First-principles data

* tetragonal Tb2Cu2In in P4/mbm: r²SCAN interband contribution to ε2 at 0.5 eV 58, interband contribution to ε2 at 0.75 eV 33, interband contribution to ε2 at 1 eV 38, interband contribution to ε2 at 1.25 eV 27, interband contribution to ε2 at 1.5 eV 19, interband contribution to ε2 at 2 eV 15
* hexagonal LaMgGa4 in P6/mmm: r²SCAN interband contribution to ε2 at 3 eV 17, interband contribution to ε2 at 5 eV 7.2
* tetragonal MgV2Rh3 in P4/mmm: r²SCAN interband contribution to ε2 at 0.5 eV 83, interband contribution to ε2 at 0.75 eV 51, interband contribution to ε2 at 1 eV 47, interband contribution to ε2 at 1.25 eV 41, interband contribution to ε2 at 1.5 eV 37, interband contribution to ε2 at 2 eV 28
* La6Ag2Au in P-3m1: r²SCAN interband contribution to ε2 at 3 eV 7.9, interband contribution to ε2 at 5 eV 5.4
* tetragonal Mn2VGa in P4/mmm: r²SCAN interband contribution to ε2 at 0.5 eV 28, interband contribution to ε2 at 0.75 eV 28, interband contribution to ε2 at 1 eV 25, interband contribution to ε2 at 1.25 eV 21, interband contribution to ε2 at 1.5 eV 22, interband contribution to ε2 at 2 eV 20
* rhombohedral LaAuAl4Si2 in R-3m: r²SCAN interband contribution to ε2 at 0.5 eV 23, interband contribution to ε2 at 0.75 eV 20, interband contribution to ε2 at 1 eV 16, interband contribution to ε2 at 1.25 eV 15, interband contribution to ε2 at 1.5 eV 13, interband contribution to ε2 at 2 eV 21
* LiY2Os in Fm-3m: r²SCAN interband contribution to ε2 at 3 eV 6.8, interband contribution to ε2 at 5 eV 11
* WPd8 in I4/mmm: r²SCAN interband contribution to ε2 at 0.5 eV 65, interband contribution to ε2 at 0.75 eV 58, interband contribution to ε2 at 1 eV 55, interband contribution to ε2 at 1.25 eV 54, interband contribution to ε2 at 1.5 eV 55, interband contribution to ε2 at 2 eV 35